formula & case & functional & remark & result \\
\hline
O vacancy near the amorphous Al$_{2}$O$_{3}$/amorphous InGa$_{3}$Zn$_{2}$O$_{8}$ interface & 1.3 Å into the amorphous Al2O3 from interface 2, total charge +2, reaction: H in the O vacancy + H on a nearby anion → the vacancy + H2 & HISS & one path at one site in one model; the reactants have a lower arrangement; not checked against measurements & E$_{a}$ (forward) 0.89 eV; ΔE = E$_{final}$ − E$_{initial}$ 0.41 eV \\
Si dangling bond (three O back bonds) near the SiO$_{2}$/Si(001) interface (model 2) & 2.6 Å into the amorphous SiO2 from interface 1, total charge 0, reaction: Si-H + HCl → Si-Cl + H2 & HSE06 & one path at one site in one model; not checked against measurements & E$_{a}$ (forward) 1.99 eV; reverse reaction barrier 2.35 eV; ΔE = E$_{final}$ − E$_{initial}$ -0.35 eV \\
a Si dangling bond (backed by two Si and one O) near the interface of HfSiO4 on Si(001) & 0.6 Å into the Si from interface 2, the lower (001) face of Si against HfSiO4, total charge 0, reaction: Si• + HF → Si-F + H & HISS & one path at one site in one model; the released atom ends up bonded, not free; an end point may not be fully relaxed; more than one step, with one saddle converged; the path dips below its start; not checked against measurements & E$_{a}$ (forward) 1.38 eV \\
near-interface Si dangling bond with three Si back-bonds at HfO$_{2}$/Si(001) & 0.6 Å into the Si from interface 1, the upper (001) face of Si against HfO2, total charge +1, reaction: among the atoms of Si-H + H on an anion, a step that breaks Si-H and O-H and forms Si-H and O-H & r2SCAN & one path at one site in one model; a more direct path may be much lower; the reactants have a lower arrangement; the same calculation in HSE06 missed its lab check & E$_{a}$ (forward) 1.33 eV \\